DFT results

We ran r2SCAN meta-GGA on ScTaCoSi2 in C2/m, no. 12 and found that its average distance from the Ta site to its 15 nearest neighbors is 3.015 angstrom.